wurtzite GaN (P63mc), vacancy of Ga next to a vacancy of N, charge 0, atom: Ga with 3 N at 1.86 to 1.88 Å, 2.3 Å from the defect; r²SCAN ΔSCF (remark: such values missed their lab check, which had only other elements); initial-state term of ΔEB(Ga 2p) (defective minus perfect crystal) 1.18 eV
pseudomorphic Al0.25Ga0.75N on GaN(0001), Ga atom (bonded to 3 N at 1.96 to 2.00 Å; 1.9 Å from the defect's centre; 1.6 Å into the GaN from the interface at the N face (000-1) of GaN) at an N vacancy (charge 0; spin moment 1 μB; 0.9 Å into the GaN from the interface at the N face (000-1) of GaN) in a stack; PBEsol ΔSCF on HSE06 geometries (remark: atoms' shifts narrowly missed their lab check; one small model of the interface; the alloy is an ordered stand-in); Ga 2p binding-energy shift excluding final-state screening, vs. the same atom with no defect 0.35 eV; final-state component of the Ga 2p CLS vs. the same atom in the defect-free cell -0.59 eV